ZnW8N9 (Cc, #9), middle pair by r2SCAN+SOC (remark: doubtful: it includes the strain energy of another functional's geometry) -> pair interaction energy (negative = attractive) 0.297 eV
CdCu5As2S6Se2 (Pm, #6), far pair by HSE06 (remark: doubtful: it includes the strain energy of another functional's geometry) -> pair interaction energy (negative = attractive) -0.230 eV
YTa7Se4 (C2/m, #12), close pair by vdW-DF2 (remark: doubtful: it includes the strain energy of another functional's geometry) -> pair interaction energy (negative = attractive) -0.189 eV
YZr5Ti6Ir6 (Cm, #8), middle pair by HSE06 (remark: doubtful: it includes the strain energy of another functional's geometry) -> pair interaction energy (negative = attractive) 0.000 eV
Nb7AlB6 (P-1, #2), far pair by r²SCAN (remark: doubtful: the cell, or its vacuum, may be too small for this result) -> pair interaction energy (negative = attractive) -0.289 eV
Si27PC4 (P1, #1), close pair by GFN1-xTB (tight binding) (remark: doubtful: it includes the strain energy of another functional's geometry) -> pair interaction energy (negative = attractive) 1.181 eV
Rb4Ag2As2SeS7 (P1, #1), far pair by r2SCAN50 (remark: doubtful: it includes the strain energy of another functional's geometry) -> pair interaction energy (negative = attractive) -0.019 eV
Zr4Ti7VMo4 (I4mm), close pair by HSE06 (remark: doubtful: it includes the strain energy of another functional's geometry) -> pair interaction energy (negative = attractive) 0.274 eV
Mg2Nb16C9 (C2/m, #12), close pair by r²SCAN (remark: doubtful) -> pair interaction energy (negative = attractive) -0.470 eV
Ta4PdIr11 (Ama2, #40), far pair by PBEsol (remark: doubtful) -> pair interaction energy (negative = attractive) 0.031 eV
AgAu5Zn3Ga6 (P-62m, #189), close pair by PET-OMat-S (machine-learned potential) -> pair interaction energy (negative = attractive) 0.043 eV
Fe9ReGe8 (Cm, #8), middle pair by MACE-MPA-0 (machine-learned potential) -> pair interaction energy (negative = attractive) 0.376 eV
Ir7SbSi10 (Cm, #8), close pair by PET-OMAD-S (machine-learned potential) (remark: doubtful: the cells may differ in a second way, such as a distortion that only some of them made, so their differences needn't come from the stated change) -> pair interaction energy (negative = attractive) -0.525 eV
Cd6SnSi5P9As3 (P1, #1), far pair by HISS (remark: doubtful: it includes the strain energy of another functional's geometry) -> pair interaction energy (negative = attractive) -0.037 eV
Mg6W3O14N (P1, #1), far pair by HSE06 (remark: doubtful: the reference from which the result counts may be unsound) -> pair interaction energy (negative = attractive) 0.344 eV
Ta4CrMo5C4N6 (P3m1, #156), close pair by PET-OMat-S (machine-learned potential) (remark: doubtful: the cells may differ in a second way, such as a distortion that only some of them made, so their differences needn't come from the stated change) -> pair interaction energy (negative = attractive) -0.293 eV
Fe5AgGe2 (P-4m2, #115), middle pair by CHGNet 0.3.0 (machine-learned potential) -> pair interaction energy (negative = attractive) -0.204 eV
Ta6GeSe11 (P3, #143), far pair by LDA (remark: doubtful: it includes the strain energy of another functional's geometry) -> pair interaction energy (negative = attractive) -0.603 eV
Hf3Zr13W2P18 (C2, #5), close pair by vdW-DF3-opt2 (remark: doubtful: it includes the strain energy of another functional's geometry) -> pair interaction energy (negative = attractive) -0.129 eV
MgAg5Bi2Se8 (P-42m, #111), middle pair by SG4 (remark: doubtful: it includes the strain energy of another functional's geometry) -> pair interaction energy (negative = attractive) 0.034 eV
Sc10TaGe5 (Amm2, #38), middle pair by HSE06 (remark: doubtful: it includes the strain energy of another functional's geometry) -> pair interaction energy (negative = attractive) 0.045 eV
W9Mo2Si16 (P1), close pair by TM (remark: doubtful: it includes the strain energy of another functional's geometry) -> pair interaction energy (negative = attractive) -1.632 eV
Ti4Al7Ge (C2, #5), far pair by HSE06 (remark: doubtful: it includes the strain energy of another functional's geometry) -> pair interaction energy (negative = attractive) 0.094 eV
Nb2Pt2S7Br (Cm, #8), close pair by HISS (remark: doubtful: it includes the strain energy of another functional's geometry) -> pair interaction energy (negative = attractive) 1.464 eV
TiV13Co2 (Imma, #74), middle pair by PET-MAD-S 1.6 (machine-learned potential) (remark: doubtful: the cells may differ in a second way, such as a distortion that only some of them made, so their differences needn't come from the stated change) -> pair interaction energy (negative = attractive) -0.006 eV
TiIn7As5Sb3 (Cm), far pair by HSE06 (remark: doubtful: it includes the strain energy of another functional's geometry) -> pair interaction energy (negative = attractive) -0.197 eV
InGa5AlSb7 (Cm, #8), close pair by PET-OMAD-S (machine-learned potential) -> pair interaction energy (negative = attractive) -0.013 eV
Pt2Ni4Al5Ga (Imm2, #44), middle pair by HISS (remark: doubtful: it includes the strain energy of another functional's geometry) -> pair interaction energy (negative = attractive) 0.190 eV
In2Ga13Al9N15P9 (P31m, #157), far pair by r2SCAN+SOC (remark: doubtful: it includes the strain energy of another functional's geometry) -> pair interaction energy (negative = attractive) -1.271 eV
Ga6Al15Si2P19 (Cm, #8), close pair by HSE06 (remark: doubtful: it includes the strain energy of another functional's geometry) -> pair interaction energy (negative = attractive) -0.817 eV
Sn3Bi12S19Cl2 (Cm, #8), middle pair by rVV10 (remark: doubtful) -> pair interaction energy (negative = attractive) 0.511 eV
CdPd8Te6 (P1, #1), far pair by HSE12s (remark: doubtful: it includes the strain energy of another functional's geometry) -> pair interaction energy (negative = attractive) 0.104 eV